DFT results

CrTaO4 (space group I41md, tetragonal) was studied in GGA-PBEsol, where its max. atomic spin moment ms equals 2.307 μ_B.

Within HSEsol, a 2D sheet of HfZr3S2Se4Te2 is found to have a VBM depth below vacuum of 5.55 eV.

A vanadium atom occupying a titanium lattice site in ordered Hf0.5Ti0.5Si (space group Pmc21, orthorhombic) (1 out of 8) was studied in GGA-PBE, where its DOS within ~0.4 eV of EF equals 0.393 states/eV per atom.

Within rev-vdW-DF2, a 2D sheet of GeBiSbTe4 (space group R3m, rhombohedral) (1L) is found to have a cleavage energy of 0.34 J/m².

Within HSE, a phosphorus atom occupying an oxygen lattice site (next to 1 Zr) in Pb2ZrTiO6 (space group P4mm, tetragonal) (P doping level: 16.7%) is found to have a computed max. energy gap near EF of 0.680 eV, a computed ε(lowest unoccupied) − ε(highest occupied) of 0.000 eV and a max. atomic spin moment ms of 0.322 μ_B.

Within r²SCAN, InScGa2O6 (space group R3, rhombohedral) is found to have an electron band mass of 0.32 m_0.

Within HSE06@PBE, a sheet of HfZr2Se6 (space group R-3) (2 layers) is found to have a computed bandgap of 1.32 eV.

Within GGA-PBEsol, the (010) surface plane of Fe2Ni3Al5 (space group C2/m, monoclinic) (film 4.0 angstroms in thickness) (remark: doubtful) is found to have a mean distance to the closest neighbouring atom of 2.434 Å, a z_max − z_min of the slab's atomic positions of 2.755 Å and a shortest interatomic distance d_min of 2.311 Å.

A neutral zinc monovacancy in ilmenite-type ZnGeO3 (space group R-3, rhombohedral) (40-atom supercell) was studied in GGA-PBEsol, where its computed max. energy gap near EF equals 2.547 eV and its computed ε(lowest unoccupied) − ε(highest occupied) equals 0.000 eV.

The (110) surface plane of stishovite (SiO2) (space group P42/mnm, tetragonal) (film 15.0 angstroms in thickness) was studied in GGA-PBE, where its VBM depth below vacuum equals 7.89 eV. In the lab, SiO2 (amorphous) shows an ionisation energy of 9.4 eV.

Within GGA-PBEsol, the (110) surface plane of zinc-blende AlAs (film 18.1 angstroms in thickness) is found to have a surface formation energy of 0.82 J/m².

Within r2SCAN+D3(BJ), a 2D sheet of beta-GaS (space group P63/mmc, hexagonal) (1L) is found to have an E_vac − E_CBM of 3.65 eV.